Calculated properties

Formula & Case & Functional & Remark & Rhodium 4d content of the orbital containing the added electron in the rearranged negative ion [%] & Carbon 2p content of the orbital containing the added electron in the rearranged negative ion [%] & Rhodium 5s content of the orbital containing the added electron in the rearranged negative ion [%] & Root-mean-square (RMS) radius of the attached electron's orbital in the structurally rearranged anion [angstrom] \\
\hline
gaseous RhCp(chd) & name: (1,3-cyclohexadiene)(cyclopentadienyl)rhodium & ωB97M-V//ωB97X-D3(BJ) & the ion is at best metastable & 56 & 33 & 7 & 1.9 \\